Computed values

- polar orthorhombic (Pca21) ZrO₂ with Mg on 3.12% of the cation sites and Nb on 6.25% of the cation sites, zero external stress, random alloy modelled by one Zr₂₉Nb₂MgO₆₄ SQS: r2SCAN+rVV10 mean static permittivity (at fixed strain) 25.9, static permittivity along the long axis a (at fixed strain) 22.0, static permittivity along b (at fixed strain) 28.0, static permittivity along the polar axis c (at fixed strain) 27.7
- oxygen-deficient tetragonal ZrO₂ (P42/nmc), 3.12% of O sites vacant with no charge compensation, clamping: polar-phase (001) plane at -2% biaxial strain, orientation: lowest in energy for this phase, cell: Zr₃₂O₆₂: PBEsol (remark: the same calculation in r2SCAN+rVV10 missed its lab check) mean static permittivity (at fixed strain) 42.6, static permittivity normal to the film (at fixed strain, with its fourfold axis in the film's plane) 57.6, lowest principal static permittivity (at fixed strain) 20.1, middle principal static permittivity (at fixed strain) 49.8, highest principal static permittivity (at fixed strain) 57.8
- SrTiO₃ with the perovskite structure, (111) film at +3% biaxial strain, space group Cc, pseudocubic axes a ≤ b ≤ c, single domain at 0 K and fixed strain: PBEsol (remark: the same calculation in r2SCAN+rVV10 missed its lab check; the cell is polar, so this may be a frozen ferroelectric's response; omits the quantum motion that keeps real SrTiO3 non-polar) mean static permittivity 85.7, static permittivity normal to the film 60.0, static permittivity along a 57.2, static permittivity along b 98.1, static permittivity along c 102
- O-deficient, Er-doped monoclinic HfO₂ (P21/c), 6.25% of cation sites holding Er and 1.56% of O sites empty for charge neutrality, 0% biaxial strain relative to the polar phase's (111) plane, lowest-energy orientation for this phase, one Hf₃₀Er₂O₆₃ SQS cell: r2SCAN+rVV10 (remark: not checked against measurements; the monoclinic phase is strongly distorted) mean static permittivity (at fixed strain) 23.7, static permittivity normal to the film (at fixed strain, with its long axis at about 55° to the film's normal, its twofold axis at about 55° to the film's normal and the normal within its acute angle) 21.5, mean optical permittivity 4.51, lowest principal static permittivity (at fixed strain) 15.7, middle principal static permittivity (at fixed strain) 22.1, highest principal static permittivity (at fixed strain) 33.4
- tetragonal (P42/nmc) ZrO2 with Sn on 25% of the cation sites, stress-free, one quasi-random Zr24Sn8O64 cell: r²SCAN (remark: the same calculation in r2SCAN+rVV10 missed its lab check; the tetragonal cell is distorted, and is tetragonal only on average; linear only in small fields) mean static permittivity (at fixed strain) 48.5, lowest principal static permittivity (at fixed strain) 17.8, middle principal static permittivity (at fixed strain) 49.8, highest principal static permittivity (at fixed strain) 77.8
- tetragonal (P42/nmc) ZrO2 with Ga on 12.5% of the cation sites and Ta on 12.5% of the cation sites, stress-free, one quasi-random Zr24Ga4Ta4O64 cell: r2SCAN+rVV10 (remark: this method missed its lab check; the tetragonal cell is distorted, and is tetragonal only on average) mean static permittivity (at fixed strain) 38.6, lowest principal static permittivity (at fixed strain) 18.3, middle principal static permittivity (at fixed strain) 43.6, highest principal static permittivity (at fixed strain) 53.8
- O-deficient, In-doped monoclinic HfO₂ (P21/c), 6.25% of cation sites holding In and 1.56% of O sites empty for charge neutrality, +2% biaxial strain relative to the polar phase's (111) plane, lowest-energy orientation for this phase, one Hf₃₀In₂O₆₃ SQS cell: r²SCAN (remark: not checked against measurements) mean static permittivity (at fixed strain) 18.4, static permittivity normal to the film (at fixed strain, with its long axis at about 55° to the film's normal, its twofold axis at about 55° to the film's normal and the normal within its obtuse angle) 19.0, mean optical permittivity 4.64, lowest principal static permittivity (at fixed strain) 15.3, middle principal static permittivity (at fixed strain) 19.3, highest principal static permittivity (at fixed strain) 20.4
- Nb,N-codoped t-ZrO₂ (P42/nmc) with 3.12% Nb on the cation sublattice and 1.56% N on the anion sublattice, zero external stress, random alloy modelled by one Zr₃₁NbO₆₃N SQS: PBEsol (remark: the same calculation in r2SCAN+rVV10 missed its lab check) mean static permittivity (at fixed strain) 51.9, lowest principal static permittivity (at fixed strain) 19.9, middle principal static permittivity (at fixed strain) 67.2, highest principal static permittivity (at fixed strain) 68.6
- t-ZrO₂:Nd (P42/nmc) with 6.25% Nd on the cation sublattice and 1.56% charge-compensating V_O on the O sublattice, zero external stress, random alloy modelled by one Zr₃₀Nd₂O₆₃ SQS: r²SCAN (remark: the same calculation in r2SCAN+rVV10 missed its lab check; the cell is held, and may deform if free) mean static permittivity (at fixed strain) 50.8, lowest principal static permittivity (at fixed strain) 22.0, middle principal static permittivity (at fixed strain) 59.8, highest principal static permittivity (at fixed strain) 70.7
- O-deficient, Sc-doped monoclinic Hf₀.₅Zr₀.₅O₂ (P21/c), 6.25% of cation sites holding Sc and 1.56% of O sites empty for charge neutrality, +1% biaxial strain relative to the polar phase's (001) plane, lowest-energy orientation for this phase, one Hf₁₅Zr₁₅Sc₂O₆₃ SQS cell: PBEsol (remark: not checked against measurements) mean static permittivity (at fixed strain) 19.8, static permittivity normal to the film (at fixed strain, with its long axis along the film's normal and its twofold axis in the film's plane) 16.6, mean optical permittivity 5.10, lowest principal static permittivity (at fixed strain) 16.4, middle principal static permittivity (at fixed strain) 21.4, highest principal static permittivity (at fixed strain) 21.7
- polar o-HfO₂ with 3.12% of the cations replaced by Sr and 1.56% of the O sites left vacant as compensation, (001) layer biaxially strained by -2%, one Hf₃₁SrO₆₃ quasirandom cell, no configurational averaging: r²SCAN (remark: not checked against measurements) mean static permittivity (at fixed strain) 20.1, static permittivity normal to the film (at fixed strain) 21.6, mean optical permittivity 4.67, static permittivity along the long axis a (at fixed strain) 18.0, static permittivity along b (at fixed strain) 20.7, static permittivity along the polar axis c (at fixed strain) 21.6
- polar o-Hf₀.₅Zr₀.₅O₂ with 12.5% of the cations replaced by Sc and 3.12% of the O sites left vacant as compensation, (001) layer biaxially strained by 0%, one Hf₁₄Zr₁₄Sc₄O₆₂ quasirandom cell, no configurational averaging: LDA (remark: not checked against measurements; the polar phase is strongly distorted) mean static permittivity (at fixed strain) 28.5, static permittivity normal to the film (at fixed strain) 36.7, mean optical permittivity 5.24, static permittivity along the long axis a (at fixed strain) 21.7, static permittivity along b (at fixed strain) 27.2, static permittivity along the polar axis c (at fixed strain) 36.7
- polar orthorhombic (Pca21) Hf0.5Zr0.5O2 with Gd on 12.5% of the cation sites and Ta on 12.5% of the cation sites, stress-free, one quasi-random Hf12Zr12Gd4Ta4O64 cell: r²SCAN mean static permittivity (at fixed strain) 26.0, static permittivity along the long axis a (at fixed strain) 21.8, static permittivity along b (at fixed strain) 28.6, static permittivity along the polar axis c (at fixed strain) 27.6
- t-ZrO₂:Ba (P42/nmc) with 6.25% Ba on the cation sublattice and 3.12% charge-compensating V_O on the O sublattice, +2% biaxial strain relative to the polar phase's (111) plane, lowest-energy orientation for this phase, one Zr₃₀Ba₂O₆₂ SQS cell: LDA (remark: the same calculation in r2SCAN+rVV10 missed its lab check; the tetragonal cell is distorted, and is tetragonal only on average) mean static permittivity (at fixed strain) 41.3, static permittivity normal to the film (at fixed strain, with its fourfold axis at about 55° to the film's normal) 27.6, lowest principal static permittivity (at fixed strain) 25.8, middle principal static permittivity (at fixed strain) 33.7, highest principal static permittivity (at fixed strain) 64.4
- silicon-doped tetragonal HfO₂ (P42/nmc) with 6.25% of cation sites taken by Si and 3.12% of O sites empty without charge compensation, zero external stress, random alloy modelled by one Hf₃₀Si₂O₆₂ SQS: LDA (remark: the same calculation in r2SCAN+rVV10 missed its lab check; the tetragonal cell is distorted, and is tetragonal only on average; the cell is held, and may deform if free; functionals disagree widely) mean static permittivity (at fixed strain) 41.9, lowest principal static permittivity (at fixed strain) 20.5, middle principal static permittivity (at fixed strain) 46.9, highest principal static permittivity (at fixed strain) 58.4
- O-deficient, Dy-doped monoclinic Hf₀.₅Zr₀.₅O₂ (P21/c), 6.25% of cation sites holding Dy and 1.56% of O sites empty for charge neutrality, zero external stress, random alloy modelled by one Hf₁₅Zr₁₅Dy₂O₆₃ SQS: LDA mean static permittivity (at fixed strain) 18.1, lowest principal static permittivity (at fixed strain) 15.2, middle principal static permittivity (at fixed strain) 18.6, highest principal static permittivity (at fixed strain) 20.3
- dual cation-doped m-HfO₂ (P21/c) with La on 6.25% and Sc on 6.25% of cation sites and charge-compensating vacancies on 3.12% of O sites, zero external stress, random alloy modelled by one Hf₂₈La₂Sc₂O₆₂ SQS: LDA mean static permittivity (at fixed strain) 18.1, lowest principal static permittivity (at fixed strain) 15.7, middle principal static permittivity (at fixed strain) 18.4, highest principal static permittivity (at fixed strain) 20.2
- polar orthorhombic (Pca21) ZrO2 with Mg on 3.12% of the cation sites and compensating vacancies on 1.56% of the O sites, (111) film at +2% biaxial strain, one quasi-random Zr31MgO63 cell: PBEsol (remark: not checked against measurements) mean static permittivity (at fixed strain) 29.4, static permittivity normal to the film (at fixed strain) 28.8, mean optical permittivity 5.42, static permittivity along the long axis a (at fixed strain) 23.5, static permittivity along b (at fixed strain) 32.0, static permittivity along the polar axis c (at fixed strain) 32.7
- tetragonal (P42/nmc) ZrO2 with La on 12.5% of the cation sites, Ti on 6.25% of the cation sites and compensating vacancies on 3.12% of the O sites, stress-free, one quasi-random Zr26La4Ti2O62 cell: r2SCAN+rVV10 (remark: this method missed its lab check; the tetragonal cell is distorted, and is tetragonal only on average) mean static permittivity (at fixed strain) 35.4, lowest principal static permittivity (at fixed strain) 29.6, middle principal static permittivity (at fixed strain) 33.2, highest principal static permittivity (at fixed strain) 43.3
- rutile TiO2, (101) film strained 25% of the way to the lattice of RuO2, space group P21/c, the ideal rutile cell's axes, single domain at 0 K and fixed strain: r2SCAN+rVV10 with PBEsol's Born charges and ε∞ (remark: this method missed its lab check; functionals disagree over twofold along one direction; undoped rutile TiO2 comes out much too soft) mean static permittivity 287, static permittivity normal to the film 361, static permittivity along a 255, static permittivity along b 226, static permittivity along c 380
- tetragonal P42/nmc HfO₂ with Te substituting 6.25% of the cations, zero external stress, random alloy modelled by one Hf₃₀Te₂O₆₄ SQS: HSE06 (remark: the same calculation in r2SCAN+rVV10 missed its lab check; the tetragonal cell is distorted, and is tetragonal only on average) mean static permittivity (at fixed strain) 36.0, lowest principal static permittivity (at fixed strain) 21.5, middle principal static permittivity (at fixed strain) 38.4, highest principal static permittivity (at fixed strain) 48.2
- O-deficient, Sm-doped monoclinic HfO₂ (P21/c), 18.8% of cation sites holding Sm and 4.69% of O sites empty for charge neutrality, zero external stress, random alloy modelled by one Hf₂₆Sm₆O₆₁ SQS: LDA mean static permittivity (at fixed strain) 17.2, lowest principal static permittivity (at fixed strain) 15.2, middle principal static permittivity (at fixed strain) 17.7, highest principal static permittivity (at fixed strain) 18.7
- polar o-ZrO₂ with 12.5% of the cations replaced by Gd and 3.12% of the O sites left vacant as compensation, (001) layer biaxially strained by 0%, one Zr₂₈Gd₄O₆₂ quasirandom cell, no configurational averaging: LDA (remark: not checked against measurements; a more distorted form of the stress-free polar phase is lower) mean static permittivity (at fixed strain) 31.6, static permittivity normal to the film (at fixed strain) 47.1, mean optical permittivity 5.30, static permittivity along the long axis a (at fixed strain) 20.8, static permittivity along b (at fixed strain) 27.0, static permittivity along the polar axis c (at fixed strain) 47.1
- t-ZrO₂:Y (P42/nmc) with 6.25% Y on the cation sublattice and 1.56% charge-compensating V_O on the O sublattice, -2% biaxial strain relative to the polar phase's (001) plane, lowest-energy orientation for this phase, one Zr₃₀Y₂O₆₃ SQS cell: LDA (remark: the same calculation in r2SCAN+rVV10 missed its lab check) mean static permittivity (at fixed strain) 32.4, static permittivity normal to the film (at fixed strain, with its fourfold axis in the film's plane) 37.7, lowest principal static permittivity (at fixed strain) 22.9, middle principal static permittivity (at fixed strain) 35.6, highest principal static permittivity (at fixed strain) 38.7
- t-ZrO₂:Cr (P42/nmc) with 18.8% Cr on the cation sublattice and 4.69% charge-compensating V_O on the O sublattice, zero external stress, random alloy modelled by one Zr₂₆Cr₆O₆₁ SQS: PBEsol (remark: the same calculation in r2SCAN+rVV10 missed its lab check; the tetragonal cell is distorted, and is tetragonal only on average) mean static permittivity (at fixed strain) 30.1, lowest principal static permittivity (at fixed strain) 25.3, middle principal static permittivity (at fixed strain) 27.3, highest principal static permittivity (at fixed strain) 37.6
- t-HfO₂:Al (P42/nmc) with 6.25% Al on the cation sublattice and 1.56% charge-compensating V_O on the O sublattice, +2% biaxial strain relative to the polar phase's (001) plane, lowest-energy orientation for this phase, one Hf₃₀Al₂O₆₃ SQS cell: r2SCAN+rVV10 (remark: this method missed its lab check; the tetragonal cell is distorted, and is tetragonal only on average) mean static permittivity (at fixed strain) 30.0, static permittivity normal to the film (at fixed strain, with its fourfold axis in the film's plane) 34.5, lowest principal static permittivity (at fixed strain) 19.5, middle principal static permittivity (at fixed strain) 34.5, highest principal static permittivity (at fixed strain) 35.9
- anatase cell of 8 TiO₂ units with 1 of its titanium atoms replaced by tin, (101)-oriented film under 0% biaxial strain, space group P-42m, axes of the ideal anatase cell, single domain, 0 K, constant strain: LDA (remark: the same calculation in r2SCAN+rVV10 missed its lab check) mean static permittivity 40.6, static permittivity normal to the film 45.9, static permittivity along a 49.4, static permittivity along b 49.4, static permittivity along c 23.1
- Ba-alloyed SrTiO₃ perovskite with 1 Ba on the Sr sublattice per 4 formula units, stress-free, space group Pmm2, pseudocubic axes a ≤ b ≤ c, single domain at 0 K and fixed strain: LDA (remark: the same calculation in r2SCAN+rVV10 missed its lab check; a lower form of the perovskite cell exists; a very soft mode makes the permittivity uncertain along one axis; functionals disagree over twofold along one direction; the cell is polar, so this may be a frozen ferroelectric's response; its symmetry isn't settled; omits the quantum motion that keeps real SrTiO3 non-polar) mean static permittivity 1220, static permittivity along a 2990, static permittivity along b 333, static permittivity along c 333
- O-deficient, Sc-doped monoclinic HfO₂ (P21/c), 6.25% of cation sites holding Sc and 1.56% of O sites empty for charge neutrality, +2% biaxial strain relative to the polar phase's (111) plane, lowest-energy orientation for this phase, one Hf₃₀Sc₂O₆₃ SQS cell: r2SCAN+rVV10 (remark: not checked against measurements) mean static permittivity (at fixed strain) 18.1, static permittivity normal to the film (at fixed strain, with its long axis at about 55° to the film's normal, its twofold axis at about 55° to the film's normal and the normal within its obtuse angle) 18.7, mean optical permittivity 4.68, lowest principal static permittivity (at fixed strain) 15.4, middle principal static permittivity (at fixed strain) 19.0, highest principal static permittivity (at fixed strain) 19.9
- polar orthorhombic (Pca21) ZrO2 with La on 6.25% of the cation sites and compensating vacancies on 1.56% of the O sites, (111) film at -2% biaxial strain, one quasi-random Zr30La2O63 cell: r²SCAN (remark: not checked against measurements) mean static permittivity (at fixed strain) 26.7, static permittivity normal to the film (at fixed strain) 28.7, mean optical permittivity 4.98, static permittivity along the long axis a (at fixed strain) 22.2, static permittivity along b (at fixed strain) 27.0, static permittivity along the polar axis c (at fixed strain) 31.0
- a (111) superlattice of perovskite SrTiO3 and CaZrO3, 3 and 1 cation planes in turn, stress-free, space group R3, pseudocubic axes a ≤ b ≤ c, single domain at 0 K and fixed strain: r2SCAN+rVV10 with PBEsol's Born charges and ε∞ (remark: this method missed its lab check; the cell is polar, so this may be a frozen ferroelectric's response; omits the quantum motion that keeps real SrTiO3 non-polar) mean static permittivity 72.3, static permittivity normal to the layers 66.2, static permittivity along a 71.9, static permittivity along b 72.5, static permittivity along c 72.7
- perovskite BaTiO3, (110) film at -2% biaxial strain, space group Amm2, pseudocubic axes a ≤ b, single domain at 0 K and fixed strain: LDA (remark: the same calculation in r2SCAN+rVV10 missed its lab check; the cell is polar, so this may be a frozen ferroelectric's response) mean static permittivity 92.5, static permittivity normal to the film 64.7, static permittivity along a 72.1, static permittivity along b 72.3, static permittivity along c 133